Calculated properties

According to DFT (PBE), the (11-20) surface of Ga2AlSb3 (P3m1) (4.4 Å film) has an electron affinity of 3.8 eV. At the DFT (PBEsol) level, the (010) surface of FeLa2O2S2 (C2/m, monoclinic) (film 7.8 angstroms in thickness) shows an electron affinity of 2.7 eV.